{"formula": "pseudomorphic Al0.25Ga0.75N on GaN(0001)", "case": "N atom (bonded to 1 H at 1.00 Å, 1 Al at 1.91 Å and 2 Ga at 1.97 Å; bonded to the added H; 6.4 Å into the Al0.25Ga0.75N from the interface at the Ga face (0001) of GaN) at interstitial H (charge +1; 5.4 Å into the Al0.25Ga0.75N from the interface at the Ga face (0001) of GaN) in a stack", "xc": "HSE06 ΔSCF", "remark": "atoms' shifts narrowly missed their lab check; one small model of the interface; the alloy is an ordered stand-in; includes this model's interface dipole", "N 1s CLS vs. the mean BE in the defect-free GaN interior [eV]": 1.27}